Calculated properties

Neutral Vac_O (site 5 of 5) in Re₃MoO₁₂ [P4/mmm] (32-atom cell, from the pure elements) was studied in r2SCAN+rVV10 (remark: doubtful: it includes the strain energy of another functional's geometry), where its defect formation energy equals 3.45 eV.
Within DFT (PBE), neutral Zr_Hf (site 2 of 2) in Hf₃ZrO₈ [I4̄2m] (48-atom cell, from the pure elements) is found to have a defect formation energy of 0.07 eV.
Neutral Vac_O (site 4 of 4) in dicalcium germanate [P2₁/c] (28-atom cell, from the pure elements) was studied in DFT (r2SCAN), where its defect formation energy equals 3.91 eV.
Within DFT (LDA), neutral S_Se in ZrSSe [C2/m] (36-atom cell, from the pure elements) (remark: doubtful: it includes the strain energy of another functional's geometry) is found to have a defect formation energy of -0.52 eV.
Neutral Snᵢ in NaCl-type tin(II) selenide (32-atom cell, Se-rich) was studied in RPBE, where its defect formation energy equals 2.81 eV.
Neutral Siᵢ in dipalladium silicide [I4/mmm] (under +1.5% of biaxial strain in the (001) plane, 24-atom cell, Si-rich) was studied in DFT (PBEsol), where its defect formation energy equals 1.01 eV.
Within PW91, neutral Vac_Y in Cs₂AgYF₆ [Fm3̄m] (40-atom cell, from the pure elements) (remark: doubtful: it includes the strain energy of another functional's geometry) is found to have a defect formation energy of 11.32 eV.
Neutral Se_W in WMoSSe₃ [P3m1] (24-atom cell, from the pure elements) was studied in r2SCAN+rVV10 (remark: doubtful: it includes the strain energy of another functional's geometry), where its defect formation energy equals 5.74 eV.
A neutral Ga-on-Nb antisite in GaNb4Se8 [F-43m] (26-atom cell, from the pure elements) was studied in DFT (LDA) (remark: doubtful: it includes the strain energy of another functional's geometry), where its defect formation energy equals 1.32 eV.
Within r2SCAN+D3(BJ), neutral Mg_Sn (site 2 of 2) in MgSn₃O₄ [I4mm] (32-atom cell, from the pure elements) is found to have a defect formation energy of -2.11 eV.
Neutral Vac_Cu in Cu₃Sn [P6₃/mmc] (24-atom cell, Sn-rich) was studied in MACE-MPA-0 (machine-learned potential), where its defect formation energy equals 0.31 eV.
Within vdW-DF-cx, a neutral W vacancy in WMoCSi [P3m1] (36-atom cell, from the pure elements) (remark: doubtful: it includes the strain energy of another functional's geometry) is found to have a defect formation energy of 3.27 eV.
Neutral Vac_Si in elemental silicon (32-atom cell, from the pure elements) was studied in PW91 (remark: doubtful: it includes the strain energy of another functional's geometry), where its defect formation energy equals 3.62 eV. Experimentally, Si (Fd-3m) has a vacancy formation energy of 4 eV (single crystal, approximate value, deduced from VH4 complex concentration, quenching of hydrogen-doped samples).
Neutral Bᵢ in δ-Pd₂Al₃ (30-atom cell, Al-rich) was studied in DFT (r2SCAN), where its defect formation energy equals 2.73 eV.
A neutral F interstitial in graphite (C) [P63/mmc] (36-atom cell, from the pure elements) was studied in optB88-vdW (remark: doubtful: it includes the strain energy of another functional's geometry), where its defect formation energy equals 0.32 eV.
Within PET-OMat-S (machine-learned potential), neutral Vac_N (site 4 of 6) in Y₂Ga₂AlInN₆ [P1] (36-atom cell, from the pure elements) is found to have a defect formation energy of 2.06 eV.
A neutral F interstitial in Sc5GaN6 [P-3m1] (48-atom cell, from the pure elements) was studied in DFT (PBEsol), where its defect formation energy equals -0.95 eV.
Within SevenNet-0 (machine-learned potential), neutral Vac_C in B1 niobium(IV) carbide (32-atom cell, Nb-rich) is found to have a defect formation energy of -1.06 eV.
Within PET-OMAD-S (machine-learned potential), a neutral Hg vacancy (site 4 of 4) in Hg2ZnTe3 [P1] (24-atom cell, from the pure elements) is found to have a defect formation energy of 1.47 eV.
A neutral Zr interstitial in ZrPtGe2 [Pmn21] (32-atom cell, from the pure elements) was studied in DFT (PBE) (remark: doubtful: it includes the strain energy of another functional's geometry), where its defect formation energy equals 1.90 eV.
Neutral Vac_Fe in R-phase BFO (40-atom cell, from the pure elements) was studied in r2SCAN+rVV10 (remark: doubtful: it includes the strain energy of another functional's geometry), where its defect formation energy equals 4.82 eV.
Within revPBE, a neutral B vacancy (next to 3 As and 1 Sb) in B2AsSb [R3m] (28-atom cell, from the pure elements) (remark: doubtful: it includes the strain energy of another functional's geometry) is found to have a defect formation energy of 1.44 eV.
Within PET-MAD-S 1.6 (machine-learned potential), neutral Vac_Sn in alpha-elemental tin (32-atom cell, from the pure elements) is found to have a defect formation energy of 2.03 eV. In experiments on Sn (β, I41/amd), the vacancy formation energy is 0.51 eV.
Within PET-OMat-S (machine-learned potential), neutral Vac_W (site 3 of 4) in W₂SeTe₃ [Pm] (24-atom cell, from the pure elements) (remark: doubtful: it includes the strain energy of another functional's geometry) is found to have a defect formation energy of 1.52 eV.
Within DFT (r2SCAN), neutral Vac_Si (next to 4 Ge, 1 Si and 5 W) in W₃Ge₂Si₄ [I4/mmm] (36-atom cell, from the pure elements) (remark: doubtful: it includes the strain energy of another functional's geometry) is found to have a defect formation energy of 1.74 eV.
Within PBE+D3(BJ), neutral Vac_Ta (site 2 of 2) in Ta₂WMoSe₈ [Pmm2] (24-atom cell, from the pure elements) is found to have a defect formation energy of 4.80 eV.
Neutral Vac_Sb (site 1 of 2) in SnGeSb₄Te₈ [P1̄] (28-atom cell, from the pure elements) was studied in MACE-MPA-0 (machine-learned potential), where its defect formation energy equals 0.39 eV.
Neutral Cu_Ru in RuCuAl₄ [I422] (24-atom cell, from the pure elements) was studied in PET-OMat-S (machine-learned potential), where its defect formation energy equals 1.35 eV.
Neutral Vac_Si (site 2 of 4) in CoNiSi₄ [P1̄] (36-atom cell, from the pure elements) was studied in DFT (PBE) (remark: doubtful: it includes the strain energy of another functional's geometry), where its defect formation energy equals 1.94 eV.
Within DFT (r2SCAN), neutral Vac_Te in Cu₃TeS₃Cl [R3m] (32-atom cell, from the pure elements) is found to have a defect formation energy of 1.79 eV.
Neutral Thᵢ in Th₃Al₂ [P4/mbm] (30-atom cell, Th-rich) was studied in DFT (r2SCAN), where its defect formation energy equals 2.71 eV.
Within DFT (r2SCAN), neutral Hᵢ in Co₃In₂S₂ [R3̄m] (28-atom cell, from the pure elements) is found to have a defect formation energy of 0.04 eV.